Simulation summary

In3GaN2As2 in Pm, #6 by RPBE (remark: doubtful: it includes the strain energy of another functional's geometry) → energy of mixing from In2NAs and Ga2NAs in the Pmc21 structure 50.14 meV/atom